Calculated properties

r2SCAN+SOC run on TaNbRu6 [I4/mmm, tetragonal], neutral vacant Nb site, 32-atom supercell, referenced to the pure elements (remark: doubtful: it includes the strain energy of another functional's geometry) finished: formation energy = 4.3 eV
SevenNet-0 (machine-learned potential) run on Fe7Co [I4/mmm, tetragonal], neutral vacant Fe site (site 1 of 3), 32-atom simulation cell, Co-rich chemical potentials finished: formation energy = 1.1 eV
rev-vdW-DF2 run on TiTa6W5 [Immm, orthorhombic], neutral vacant Ta site (next to 1 Ti and 7 W), 24-atom supercell, referenced to the pure elements (remark: doubtful: it includes the strain energy of another functional's geometry) finished: formation energy = 4.7 eV
r2SCAN+D3(BJ) run on Ta5MoN6 [P-6, hexagonal], neutral Mo on the Ta site (site 3 of 4), 36-atom supercell, referenced to the pure elements finished: formation energy = 2.5 eV